- a-HfO2 (6.7 OH/nm²), surface Hf atom (bonded to 6 O, and to Br of the adsorbate; 3.1 Å below the adsorbate-free surface's top heavy atom) beside intact adsorbed SiBr4, adsorbate coverage of 0.84 per nm²: r2SCAN+rVV10 (remark: one small patch, and a learned potential made the glass; at best metastable, as a reacted form is lower) minimum Hf–O bond length 2.05 Å, maximum Hf–O bond length 2.20 Å, substrate–adsorbate bond distance d(Hf–Br) 2.87 Å